First-principles data

We ran rigid-ion Morse (force field) on Zr2TiSiO8 (I-4m2, tetragonal) (under biaxial strain of +2% in the (001) plane, other dimensions fixed) and found that its energy relative to the unstrained cell is 15.91 meV/atom and its mean in-plane stress, positive in tension is 10.37 GPa. When the Ru-Ir compound RuIr (P4/mmm, tetragonal) (under biaxial strain of +2.25% in the (001) plane, other dimensions fixed) is calculated with DFT (PBEsol), the mean distance to the nearest neighbour is 2.717 Å, the shortest distance from Ru to its first shell of neighbours is 2.717 Å and the longest distance from Ru to its first shell of neighbours is 2.744 Å. We ran MACE-MPA-0 (machine-learned potential) on the Ru-Ir-Co compound RuIr2Co3 (P3m1, trigonal) and found that its lowest optical phonon at the zone centre (negative if imaginary) is 70.84 cm⁻¹. We ran DFT (PBE) on cesium rubidium iodide (Cs2RbI3) (I4/mmm, tetragonal) (+3% uniaxial deformation along [001], cell otherwise fixed) (remark: without LO-TO splitting) and found that its highest zone-center phonon frequency is 61 cm-1. When Mg4PbP2Sb2 (P4/mmm) (on the lattice of Mg4PbP2As2) is calculated with r²SCAN+D3(BJ), the calculated band gap is 0.00 eV. When L12 Pd3Pt is calculated with SevenNet-l3i5 (machine-learned potential), the longitudinal speed of sound in a polycrystal is 4.380 km/s, the transverse speed of sound in a polycrystal is 2.031 km/s and the elastic Debye temperature is 273.4 K. When SnSi3O8 (C2, monoclinic) (biaxial ε∥ = +2%, (001) plane) is calculated with DFT (PBE), the longest distance from Si to its first shell of neighbours is 1.641 Å and the strain normal to the (001) plane is -0.120 %. When PbFCl (P4/nmm, tetragonal) (constrained to the BaFCl lattice) is calculated with DFT (PBE) (remark: without LO-TO splitting), the highest zone-center phonon frequency is 255 cm-1. When InGaNAs (R3m, rhombohedral) (+1.12% shear deformation between [0001] and [1-100]) is calculated with DFT (PBEsol), the mean distance to the nearest neighbour is 2.237 Å, the shortest distance from Ga to its first shell of neighbours is 2.132 Å and the longest distance from Ga to its first shell of neighbours is 2.133 Å. We ran rSCAN on wurtzite SiC and found that its hole mass (harmonic mean over directions) is 0.688 m_e. Experimentally, SiC (phase not stated) has a hole mass of 1 m_e. We ran r2SCAN meta-GGA on lead magnesium selenide (PbMgSe2) (R-3m, rhombohedral) and found that its calculated band gap is 1.06 eV. We ran r²SCAN+D3(BJ)-ATM on HfZrGe2O8 (Cm, monoclinic) and found that its volume is 12.6 Å³/atom. When Al8AsP3Sb4 (R3m, rhombohedral) (+3% uniaxial deformation along [11-20], cell otherwise fixed) is calculated with DFT (PBEsol), the mean distance to the nearest neighbour is 2.477 Å, the shortest distance from P to its first shell of neighbours is 2.391 Å and the longest distance from P to its first shell of neighbours is 2.526 Å. We ran GFN1-xTB (tight binding) on Sn3SiGe4 (P3m1, trigonal) (biaxial ε∥ = -1.5%, (11-20) plane) and found that its lowest optical phonon at the zone centre (negative if imaginary) is 16.06 cm⁻¹. We ran DFT (PBEsol) on Cd3PAs (P-6m2, hexagonal) and found that its density of states within about 0.2 eV of the Fermi level is 0.096 states/eV per atom. We ran DFT-LDA on hafnium zirconium titanium oxide (Hf2ZrTiO8) (P-42m, tetragonal) (under biaxial strain of -1.5% in the (001) plane, other dimensions fixed) and found that its mean distance to the nearest neighbour is 1.962 Å, its shortest distance from Ti to its first shell of neighbours is 1.845 Å and its longest distance from Ti to its first shell of neighbours is 1.845 Å.